Calculated properties

monoclinic HfO2 (P2_1/c, #14), Si–Si complex (Si_Hf–Si_Hf), net charge -2 e
functional: r²SCAN
remark: such values missed their lab check
initial-state O 1s binding-energy shift from the perfect crystal (one atom 1.5 Å from the defect's centre): -0.66 eV
initial-state O 1s binding-energy shift from the perfect crystal (one atom 1.9 Å from the defect's centre): 0.36 eV
initial-state O 1s binding-energy shift from the perfect crystal (one atom 2.0 Å from the defect's centre): -0.04 eV
initial-state O 1s binding-energy shift from the perfect crystal (one atom 2.3 Å from the defect's centre): -0.01 eV
initial-state O 1s binding-energy shift from the perfect crystal (one atom 3.0 Å from the defect's centre): 0.20 eV
initial-state O 1s binding-energy shift from the perfect crystal (one atom 3.1 Å from the defect's centre): -1.11 eV

monoclinic ZrO2, Nb–N complex (Nb_Zr–N_O), 0 charge state, on the oxygen site with 4 zirconium neighbors between 2.15 and 2.27 Å
functional: r²SCAN
remark: such values missed their lab check
initial-state O 1s binding-energy shift from the perfect crystal (one atom 2.2 Å from the defect's centre, the lower in value of 2 sorts there): 0.07 eV
initial-state O 1s binding-energy shift from the perfect crystal (one atom 2.2 Å from the defect's centre, the higher in value of 2 sorts there): 0.27 eV
initial-state O 1s binding-energy shift from the perfect crystal (one atom 2.3 Å from the defect's centre): 0.06 eV
initial-state O 1s binding-energy shift from the perfect crystal (one atom 2.6 Å from the defect's centre): 0.38 eV
initial-state O 1s binding-energy shift from the perfect crystal (one atom 2.7 Å from the defect's centre): 0.19 eV
initial-state O 1s binding-energy shift from the perfect crystal (one atom 3.1 Å from the defect's centre): 0.02 eV

HfSiO4 (I4_1/amd, #141), vacancy–Ti complex (v_Hf–Ti_Hf), net charge 0 e
functional: r²SCAN
remark: such values missed their lab check
initial-state O 1s binding-energy shift from the perfect crystal (one atom 1.2 Å from the defect's centre): 0.00 eV
initial-state O 1s binding-energy shift from the perfect crystal (one atom 1.9 Å from the defect's centre): 1.94 eV
initial-state O 1s binding-energy shift from the perfect crystal (mean over 2 atoms 2.6 Å from the defect's centre, the 3rd highest in value of 3 sorts there): 0.01 eV
initial-state O 1s binding-energy shift from the perfect crystal (one atom 2.6 Å from the defect's centre, the 2nd highest in value of 3 sorts there): 0.33 eV
initial-state O 1s binding-energy shift from the perfect crystal (one atom 2.6 Å from the defect's centre, the highest in value of 3 sorts there): 2.06 eV
initial-state O 1s binding-energy shift from the perfect crystal (one atom 2.8 Å from the defect's centre): -1.30 eV